Simulation summary

Formula; Symmetry; System; Functional; Remark; Cell spin magnetic moment [Bohr magnetons]; Maximum local spin moment [Bohr magnetons]
ordered LiCl0.5Br0.5; P4/mmm; neutral hydrogen in an interstitial position (H_i), periodic cell with 32 atoms; PBEsol; -; 1; 0.770
scheelite-type zirconium orthogermanate; -; neutral germanium-site vacancy (V_Ge), periodic cell with 24 atoms; LDA; doubtful; 4; 0.649
BeO2Zn; P3m1; lithium replacing zinc (Li_Zn), sublattice concentration 1/9; PBE; doubtful; 0.179; 0.018
rocksalt muriate of potash; -; sulfur replacing chlorine (S_Cl), sublattice concentration 1/16; PBE; -; 1; 0.932
AgGaTe2; I-42d; Pb substituting for Ga, 1 in 8; PBE; doubtful; 0.492; 0.100
LaO9Ta3; C2/m; nitrogen replacing oxygen (N_O) (site 2 of 7), sublattice concentration 1/18; vdW-DF2; -; 1; 0.718
LiNbF6 (lithium hexafluoroniobate); R-3; neutral copper in an interstitial position (Cu_i), biaxially strained by -2% in the (0001) plane ({111} in cubic notation), cell of 32 atoms; PBE; -; 1; 0.215
ordered Sc0.25Ga0.5Al0.25N; P-42m; lead replacing gallium (Pb_Ga), sublattice concentration 1/8; PBE; -; 0.926; 0.120
BBe2CsF2O3; R32; neutral boron-site vacancy (V_B), periodic cell with 36 atoms; PBE; -; 3; 0.708
GaAl5P6; Pm; S substituting for P (site 6 of 6), 1 in 12; PBEsol; doubtful; 0.393; 0.010
ScBiFe2O6; R3; Ni substituting for Fe (3-fold site), 1 in 8; PBEsol; -; 2.043; 3.691
N4PbSi2; I-42d; indium replacing lead (In_Pb), sublattice concentration 1/4; PBE; -; 1; 0.060
ordered Ge0.5Si0.5O2; P2_1; phosphorus replacing oxygen (P_O) (site 1 of 4), sublattice concentration 1/16; LDA; -; 1; 0.365
MgTe (magnesium telluride); Cmc2_1; phosphorus replacing tellurium (P_Te), 1-in-16 doping, with +1.5% equibiaxial strain parallel to (10-10); vdW-DF-cx; doubtful: the moment doesn't fit the electron count, so bands are partly filled on this k-mesh; 0.750; 0.306
α-trigermanium tetranitride; -; aluminum replacing germanium (Al_Ge) (site 2 of 2), sublattice concentration 1/12; PBEsol; doubtful: the moment doesn't fit the electron count, so bands are partly filled on this k-mesh; 0.500; 0.141
MgScGaO4; Imma; neutral Mg vacancy, 28-atom cell; r²SCAN; -; 2.001; 0.431
trigonal Se; P3121; neutral H interstitial, 27-atom cell; r2SCAN+D4; doubtful; 0.333; 0.093
ordered AlP0.2As0.8; R3m; neutral phosphorus self-interstitial (P_i), periodic cell with 30 atoms; PBEsol+D3; doubtful; 0.228; 0.063
GeN4Si2; P2_1/m; neutral silicon-site vacancy (V_Si) (site 1 of 2), periodic cell with 28 atoms; PBE; doubtful: the moment doesn't fit the electron count, so bands are partly filled on this k-mesh; 2.984; 0.667
Al2BiO6Y; R32; strontium replacing yttrium (Sr_Y), sublattice concentration 1/4; MS2; doubtful; 0.435; 0.052
cubic perovskite KNiF3; Pm-3m; O substituting for F, 16.7% O; vdW-DF-cx; "not the ground state; doubtful: the moment doesn't fit the electron count, so bands are partly filled on this k-mesh"; 3.575; 1.325
rhombohedral chromic chloride; R-3; neutral chlorine-site vacancy (V_Cl), periodic cell with 32 atoms; LDA; -; 25; 3.539
AlCrFe2; Fm-3m; neutral chromium-on-iron antisite defect (Cr_Fe), periodic cell with 32 atoms; PBEsol; -; 0.012; 0.003
Li2FeP2S6; P312; Te substituting for S, 16.7% Te; PBEsol; -; 4; 3.227